Calculated properties

With r2SCAN meta-GGA, we obtain for B4 W3 Y1 [Pmm2] a nearest-neighbour B–B distance of 1.75 Å, a shortest W–B distance of 2.24 Å and a shortest Y–B distance of 2.63 Å.
With r2SCAN+U, we obtain for Cr1 O6 Sn1 Y1 [Cc] a density of states effective mass for electrons of 1.1 mₑ, a conduction-band effective DOS at 300 K of 2.9e+19 per cm³, an E(next same-spin CB) − E(lowest CB) of 0.01 eV, an energy of the opposite-spin conduction band minimum above the CBM of 1.28 eV, a mh* of 3.4 mₑ and an effective hole mass for density of states calculations of 3.4 mₑ.
Calculations on Ga2 Pt2 Sr1 [I4/mmm] with r2SCAN meta-GGA yield a CIE L* of 83, a CIELAB red-green coordinate a* of -6, a CIE b* of 12 and a CIELAB chroma C* of 14.
Calculations on V3Fe3Al2 [R3m] with r2SCAN meta-GGA yield a n(V 3d) per atom summed over filled states of 3.9, an occupied V 3d band center relative to the Fermi level of -2.12 eV, a n(Fe 3d) per atom summed over filled states of 7.0, an occupied Fe 3d band center relative to the Fermi level of -1.92 eV, a n(Al 3p) per atom summed over filled states of 2.6 and an occupied Al 3p band center relative to the Fermi level of -3.34 eV.
With r2SCAN+U, we obtain for Cs1 F4 Ti1 [P4/nmm] a maximum local spin magnetic moment μ_spin within a sphere of 0.70 μB, an average spin splitting in the highest 1 eV of occupied states of 0.003 eV and a mean spin-splitting energy over the first 1 eV of the unoccupied bands of 0.002 eV.
Calculations on ZnCrTiS4 [Imma] with HSE06 hybrid DFT yield a calculated band gap of 1.51 eV.
With r2SCAN meta-GGA, we obtain for Al1 Mg14 Sb1 [Amm2] a formation energy of -0.01 eV per atom.
Calculations on C6H7N2NaO6 [P-1] with r2SCAN+rVV10 yield an electron effective mass at 3° from the b axis of 3.8 mₑ and a me* (13° from c*) of 27 mₑ.
With r2SCAN meta-GGA, we obtain for Ga5 Ti4 Zn1 [P4/m] a Ti 3d contribution to N(EF) in states per eV per Ti atom of 1.01, a Zn 3d contribution to N(EF) in states per eV per Zn atom of 0.014, a Ga 4s contribution to N(EF) in states per eV per Ga atom of 0.018 and a Ga 4p contribution to N(EF) in states per eV per Ga atom of 0.17.
With HSE06 hybrid DFT, we obtain for Cl6 Na1 Pb1 Rb1 [P312] a calculated band gap of 2.99 eV.
With r2SCAN meta-GGA, we obtain for Ti4Nb2Mo [P-1] a B0 of 141 GPa.
With HSE06 hybrid DFT, we obtain for Cl8 Sr3 Tl2 [C2/m] a calculated min. direct gap of 5.52 eV, a calculated Eg^SOC of 5.05 eV and a calculated SOC-corrected minimum direct gap of 5.22 eV.
Calculations on O2 Pt1 Rb2 [I4/mmm] with r2SCAN shifted to the HSE06 gap yield a refractive index in the long-wavelength limit of 1.89, an optical permittivity ε_opt of 3.56, a n(589 nm) of 1.96, an optical anisotropy Δn in the long-wavelength limit of 0.391, a birefringence at a wavelength of 589 nm of 0.477 and an Abbe number of 15.
With HSE06 hybrid DFT, we obtain for Cs2 Cu2 Hf1 Te4 [C222] a calculated min. direct gap of 2.47 eV, a calculated Eg^SOC of 1.96 eV and a calculated SOC-corrected minimum direct gap of 2.39 eV.
With r2SCAN meta-GGA, we obtain for F6 Gd1 Rb2 [P-62m] a hyperbolic window width of 0.03 eV and an average interband ε₂ between 800 and 2500 nm of 2.9.
With r2SCAN meta-GGA, we obtain for Al5 Cr1 [R-3c] a Cr 3d contribution to N(EF) in states per eV per Cr atom of 0.95 and an Al 3p contribution to N(EF) in states per eV per Al atom of 0.14.
With r2SCAN meta-GGA, we obtain for Ba1 O1 S1 Zn1 [P3m1] a n(S 3p) per atom summed over filled states of 5.3 and an occupied S 3p band center relative to the valence band maximum of -1.78 eV.
With r2SCAN meta-GGA, we obtain for F5 K2 Ru1 [C2/m] a total magnetic moment per atom of 0.00 μ_B/atom.
With HSE06 hybrid DFT, we obtain for Cr2 O8 Rb1 Sn1 [C2/m] a max. abs. magnetic moment per Cr atom (within atomic spheres) of 0.45 μB.
With r2SCAN meta-GGA, we obtain for LuCmV2O8 [I-4m2] an average volume per atom of 13.5 A^3/atom.
Calculations on Li3 O3 Sb1 [I-43m] with HSE06 hybrid DFT yield a calculated band gap of 3.95 eV.
With r2SCAN+rVV10, we obtain for Ba3 Hf2 S7 [I4/mmm] a shortest Hf–S distance of 2.48 Å and a shortest Ba–S distance of 3.09 Å.
Calculations on SnCO3 [Pnma] with r2SCAN+rVV10 shifted to the HSE06 gap yield a refractive index in the long-wavelength limit of 1.95, an optical permittivity ε_opt of 3.81, a n(589 nm) of 2.01, an optical anisotropy Δn in the long-wavelength limit of 0.272, a birefringence at a wavelength of 589 nm of 0.300 and an Abbe number of 24.
With r2SCAN meta-GGA, we obtain for Be1 P2 [P41212] a band gap pressure coefficient of -16.9 meV/GPa, a calculated slope of Eg versus the natural logarithm of volume of 1.48 eV, a calculated direct-gap volume deformation potential aV of 1.12 eV and a bulk modulus of 87.2 GPa.